Computed values

Crystal; Space group; System; Method; Remark; Result
β-Si3N4(10-10) with 4.5 NH2 and 4.5 NH per nm²; -; band of the Si-N stretch of NH2 bonded to Si (3 modes per cell), 1.3 nm² cell; r2SCAN+rVV10; such values missed their lab check in r2SCAN+rVV10; "mean harmonic wavenumber weighted by IR intensity 866 cm^-1; vibrational wavenumber in the harmonic approximation with hydrogen exchanged for deuterium 835 cm^-1"
bare Pd(111) surface; -; reaction CoCp(CO)2 → Co(C5H5)(CO)* + CO* (dissociative adsorption), cell cross-section 1.05 nm² parallel to the surface; RPBE//r2SCAN+rVV10; "r2SCAN+rVV10 missed its lab check on barriers; its electronic state is in doubt"; "activation energy from the adsorbed state 0.32 eV; relative energy of the transition state (zero = separated reactants) -0.32 eV; activation energy of the reverse reaction 0.89 eV"
Al at the coincidence interface of Ir(111) with Ti(0001); -; one solute atom per 1.02 nm², matched at 16:13 surface cells, rotated by 13.9°, Ti strained by 2.7% and 2.7%; r2SCAN; "not checked against measurements; an idealized interface, with no sites tried inside the Ti; the interface's composition is only metastable; a lower structure may exist; the conductor would break within itself first"; free-surface segregation energy of a solute from a substitutional site in bulk Ir to the Ir fracture surface (negative if bound) -0.52 eV
IGZO (InGaZnO4); No. 10; W_In-O_i complex, ordered-cation cell, In site, coordination number 6 (O), d_avg = 2.19 Å, M = 1 μB (q = +2), M = 0 μB (q = +1), metastable at q = +1; HSE06; "one charge is never the lowest (negative U); such energies were too low in their lab check"; "classical (Franck-Condon) emission energy for radiative electron capture at charge +2 0.51 eV; vertical absorption energy for exciting a valence band electron to the defect at charge +2 2.51 eV"
alpha-alumina; No. 167; Pt_Al defect, total magnetization (μB): 2 for q = -1, 1 for q = -2; HSE06; one charge is never the lowest (negative U); "(2−/1−) double acceptor level above the valence band 6.09 eV; (2−/1−) double acceptor level below the conduction band 2.03 eV"
the reaction SiH3N(CH3)2* → N(CH3)2* + SiH3* on Si-terminated C54-TiSi2(111) precovered with 17.6 Ti per nm²; -; 1.36 nm² cell; harmonic transition-state theory on optB88-vdW//rev-vdW-DF2; "the same calculation in rev-vdW-DF2 missed its lab check on clean surfaces' barriers; the program warned about an electronic state; may be too fast, as any rise to the separated fragments isn't counted"; common logarithm of the reaction probability per molecule striking the surface from the gas at 300 °C 0.0
bond-breaking step CH3CH2I* → C2H5* + iodine adatom on iridium (111) with a preadsorbed PF3 density of 2.9 nm⁻²; -; 1.03 nm² of surface per periodic cell; optB88-vdW//rev-vdW-DF2; not checked against measurements; reaction energy relative to isolated adsorbed species, without coadsorbate interactions -1.12 eV
c-indium oxide; -; Mg_In-N_O complex, charge +1, spin 1/2, on the In site with 6 O at a mean 2.19 Å, about C1 symmetry, nucleus: In with 5 O at 2.12 to 2.24 Å and 1 N at 2.29 Å, 2.29 Å from the atom with the most spin; HSE06; the isotropic part lacks core polarization; "smallest-magnitude principal value of the ¹¹⁵In hyperfine tensor -105 MHz; ¹¹⁵In A-tensor principal component (middle in magnitude) -112 MHz; largest-magnitude principal component of the indium-115 hyperfine interaction -115 MHz"
amorphous 2:1:3 indium-gallium-zinc oxide; -; "O atom (bonded to 1 In and 3 Zn; 3.49 Å from the defect) at interstitial H (charge +1; as a hydroxyl; nearest metals In at 2.5 Å, Zn at 2.6 Å, In at 2.6 Å, Zn at 2.7 Å and Zn at 2.8 Å)"; LAK on r2SCAN geometries; "such values missed their lab check; a learned potential made the glass"; ¹⁷O quadrupole coupling constant (C_Q) 2.11 MHz
Ge(110) slab with H atoms on the remaining surface sites; -; band of the wag of BH2 bonded to two Ge (one mode per cell) at the reacting site after the step B2H6(g) → BH3* + BH3(g) (at two bonded surface atoms (bare Ge and bare Ge)), cell covering 1.4 square nanometres; PBEsol; "not checked against measurements; the product may have lower forms"; integrated IR absorption intensity per cell, polarised along the surface normal 0.0 km/mol
zircon-type hafnium silicate; -; B_Si-Ti_Hf complex, lowest-energy configuration for each charge state; DD-r2SCAN; "the pair may not be bound; the supercell may bias an open shell's anisotropy; not checked against measurements"; "linear strain dependence of the formation energy under in-plane biaxial tension on (001), defect charge -3, Fermi level pinned at the valence band edge -36 meV/%; dE_f/dε for uniaxial stress ∥ [100] (ε > 0 in tension, q = -3, EF = E_VBM, min. over orientations) -38 meV/%; maximum strain derivative of the defect formation energy over orientations, uniaxial tension along [100], charge state -3, Fermi level at the VBM 5 meV/%"
a-InZnO (In:Zn = 2:1); -; "Zn atom (bonded to 4 O; 2.60 Å from the defect) at interstitial H (charge +1; as a hydroxyl; nearest metals Zn at 2.4 Å, Zn at 2.6 Å, In at 2.7 Å, In at 2.9 Å and In at 2.9 Å)"; HSE06 on r2SCAN geometries; "such values missed their lab check; a learned potential made the glass; the sign means little, as η is near 1"; ⁶⁷Zn C_Q 27.8 MHz